Calculated properties

crystal  symmetry  system  method  band gap of the bands used, in HSE06 with spin-orbit coupling [eV]
NaAgIn2Se4  P2/c  -  r2SCAN's bands fitted to HSE06's (with spin-orbit coupling)  0.83
cubic perovskite barium lithium hydride  -  temperature: 900, bands: hse06, carriers: holes, doping: 19  r2SCAN's bands fitted to HSE06's (with spin-orbit coupling)  3.27
HgTe3  C2  temperature: 300, bands: hse06, carriers: electrons, doping: 19  r2SCAN's bands fitted to HSE06's (with spin-orbit coupling)  0.64
LuWB4  Pbam  temperature: 600, bands: hse06, carriers: holes, doping: 19  r2SCAN's bands fitted to HSE06's (with spin-orbit coupling)  0.44
AgScTe2  P63mc  temperature: 900, bands: hse06, carriers: holes, doping: 19  r2SCAN's bands fitted to HSE06's (with spin-orbit coupling)  0.82
Zn2GeAs2I2  P-4m2  temperature: 600, bands: hse06, carriers: electrons, doping: 19  r2SCAN's bands fitted to HSE06's (with spin-orbit coupling)  1.11
Rb4NbInP4  I222  temperature: 900, bands: hse06, carriers: holes, doping: 19  r2SCAN's bands fitted to HSE06's (with spin-orbit coupling)  1.63
zincospiroffite (Zn2Te3O8)  -  temperature: 900, bands: hse06, carriers: electrons, doping: 19  r2SCAN's bands fitted to HSE06's (with spin-orbit coupling)  4.71
InGeTe3  P-31m  -  r2SCAN's bands fitted to HSE06's (with spin-orbit coupling)  0.78
SnAs2  Pbam  temperature: 900, bands: hse06, carriers: electrons, doping: 19  r2SCAN's bands fitted to HSE06's (with spin-orbit coupling)  0.76
Zn2Mo3O8  P63mc  -  r2SCAN's bands fitted to HSE06's (with spin-orbit coupling)  2.90
Y3AgCuAuTe6  P3m1  -  r2SCAN's bands fitted to HSE06's (with spin-orbit coupling)  0.68
spinel cadmium indium selenide  -  temperature: 600, bands: hse06, carriers: holes, doping: 19  r2SCAN's bands fitted to HSE06's (with spin-orbit coupling)  1.10
Cd8Te7Se  F-43m  -  r2SCAN's bands fitted to HSE06's (with spin-orbit coupling)  1.12
Au3Ge2Si3P6  I-43m  temperature: 900, bands: hse06, carriers: holes, doping: 19  r2SCAN's bands fitted to HSE06's (with spin-orbit coupling)  0.69
perovskite strontium metagermanate  -  temperature: 300, bands: hse06, carriers: electrons, doping: 19  r2SCAN's bands fitted to HSE06's (with spin-orbit coupling)  2.01
InAsSe  Pnma  -  r2SCAN's bands fitted to HSE06's (with spin-orbit coupling)  1.17
Se8S  C2  -  r2SCAN's bands fitted to HSE06's (with spin-orbit coupling)  1.96
disilicon tritelluride  C2  temperature: 600, bands: hse06, carriers: electrons, doping: 19  r2SCAN's bands fitted to HSE06's (with spin-orbit coupling)  1.77
PbSnS2  P21/c  temperature: 600, bands: hse06, carriers: electrons, doping: 19  r2SCAN's bands fitted to HSE06's (with spin-orbit coupling)  1.20
Cu3Au3Ta2Te8  R3m  temperature: 600, bands: hse06, carriers: holes, doping: 19  r2SCAN's bands fitted to HSE06's (with spin-orbit coupling)  1.54
BiGeTe3  R-3  temperature: 900, bands: hse06, carriers: holes, doping: 19  r2SCAN's bands fitted to HSE06's (with spin-orbit coupling)  0.16
zinc-blende beryllium telluride  -  -  r2SCAN's bands fitted to HSE06's (with spin-orbit coupling)  2.39
BiSb3Te6  C2/m  -  r2SCAN's bands fitted to HSE06's (with spin-orbit coupling)  0.13
CuSbTeSe  Pnma  temperature: 600, bands: hse06, carriers: holes, doping: 19  r2SCAN's bands fitted to HSE06's (with spin-orbit coupling)  0.82
SbAsTe3  Pnma  -  r2SCAN's bands fitted to HSE06's (with spin-orbit coupling)  0.62
CdTe2  Pa-3  temperature: 900, bands: hse06, carriers: electrons, doping: 19  r2SCAN's bands fitted to HSE06's (with spin-orbit coupling)  0.97
LiMoO2  P-1  temperature: 900, bands: hse06, carriers: electrons, doping: 19  r2SCAN's bands fitted to HSE06's (with spin-orbit coupling)  1.79
ZrPtSi  F-43m  temperature: 300, bands: hse06, carriers: holes, doping: 19  r2SCAN's bands fitted to HSE06's (with spin-orbit coupling)  1.60
HgCd7Te8  F-43m  -  r2SCAN's bands fitted to HSE06's (with spin-orbit coupling)  1.00
CsNi2CoO6  P-31m  temperature: 600, bands: hse06, carriers: electrons, doping: 19  r2SCAN's bands fitted to HSE06's (with spin-orbit coupling)  2.98
Mg2Ni3O8  C2/m  -  r2SCAN's bands fitted to HSE06's (with spin-orbit coupling)  2.60